DFT results

Calculations on Ru(cod)(CO)3 adsorbed on Ru(0001) precovered with 7.5 NH per nm² (1.59 nm² cell, cod: 1,5-cyclooctadiene) with rev-vdW-DF2 (remark: it may split as it lands; the layer has a lower arrangement that the search missed) yield a nearest-neighbor distance from adsorbate Ru to surface Ru of 2.75 Å, a minimum adsorbate–surface C–Ru distance of 2.04 Å, a minimum adsorbate–surface O–Ru distance of 2.21 Å, a longest Ru-C bond length in the adsorbate of 2.52 Å, a longest C–C bond in the adsorbed species of 1.54 Å and a longest C-O bond length in the adsorbate of 1.25 Å.